[DD-RSH-CAM] Fr2Te3 (No. 9), arsenic atom occupying a tellurium lattice site (5-fold site), on 1 of 18 sublattice sites: net spin moment of the cell = 1 μB, largest spin moment on one atom = 0.273 μB
[DFT (r2SCAN)] Zr7C2N5 (No. 2), neutral nitrogen vacancy defect (site 1 of 3), supercell size: 28 atoms: mean outward shift of the defect site's first shell of neighbours = 0.060 Å, largest shift of a host atom = 0.074 Å
[DFT-PBEsol] PtS2, iron atom occupying a platinum lattice site in a sheet, 25% Fe substitution: net spin moment of the cell = 2 μB, largest spin moment on one atom = 1.771 μB
[hybrid DFT (HSE06)] Sc3Zr2N4(10-11) surface (No. 166), film thickness 5.5 Å (remark: doubtful: it includes the strain energy of another functional's geometry): surface energy = 2.5 J/m2